* TiO2-terminated (001) surface of tetragonal SrTiO3, bare before adsorbing 2.5 HF per nm², removal of one surface atom as SrF2(g), surface unit cell of 1.21 nm²: RPBE//r2SCAN+rVV10 (remark: not checked against measurements; a rebuilt layer, which a real surface needn't reach; an upper bound) energy required for removal at the least strongly held site found, any ligands being taken from the surface 2.90 eV
* H-saturated Si(111) (one H bonded to each top Si atom) after 5.2 HF per nm² have been adsorbed, removal of one surface atom as SiF2(g), surface unit cell of 1.15 nm²: rev-vdW-DF2//r2SCAN+rVV10 (remark: not checked against measurements; a rebuilt layer, which a real surface needn't reach; an upper bound) energy required for removal at the least strongly held site found, any ligands being taken from the surface 1.74 eV
* Rh(100) slab, initially bare, with Br surface coverage of 10.5 atoms per square nanometre, removal of one surface atom as RhBr4(g), surface unit cell of 1.15 nm²: r2SCAN+rVV10 (remark: not checked against measurements; a rebuilt layer, which a real surface needn't reach; an upper bound; its electronic state is in doubt; r2SCAN+rVV10's magnetism here may be an artefact) energy required for removal at the least strongly held site found, any ligands being taken from the surface 1.82 eV
* initially clean GaAs(110) with 0.7 adsorbed HBr molecules per nm², removal of one surface atom as GaBr(g), surface unit cell of 1.35 nm²: rev-vdW-DF2//r2SCAN+rVV10 (remark: not checked against measurements; an upper bound) energy required for removal at the least strongly held site found, any ligands being taken from the surface 2.10 eV
* AlN(0001) at θ(F) = 0.75 ML with respect to top-layer Al, with 2.0 × 10¹⁴ HF cm⁻² adsorbed, removal of one surface atom as AlF3(g), surface unit cell of 1.00 nm²: RPBE//r2SCAN+rVV10 (remark: not checked against measurements; a rebuilt layer, which a real surface needn't reach; an upper bound; the polar slab has an unscreened field) energy required for removal at the least strongly held site found, any ligands being taken from the surface 3.55 eV
* initially bare ZrN(100) after replacing 4.8 N per nm² with O, removal of one surface atom as Zr(g), surface unit cell of 0.84 nm²: RPBE//r2SCAN+rVV10 (remark: not checked against measurements; an upper bound) energy required for removal at the least strongly held site found, any ligands being taken from the surface 6.60 eV
* β-Si3N4(0001) surface bearing 6.0 NH2 and 6.0 NH per nm², with 4.0 HF per nm² adsorbed, removal of one surface atom as SiF4(g), surface unit cell of 1.50 nm²: rev-vdW-DF2//r2SCAN+rVV10 (remark: not checked against measurements; an upper bound) energy required for removal at the least strongly held site found, any ligands being taken from the surface 5.36 eV
* Br/4H-SiC(11-20) at 7.5 Br per nm², starting from the bare surface, removal of one surface atom as SiBr4(g), surface unit cell of 1.07 nm²: RPBE//r2SCAN+rVV10 (remark: not checked against measurements; an upper bound) energy required for removal at the least strongly held site found, any ligands being taken from the surface 0.16 eV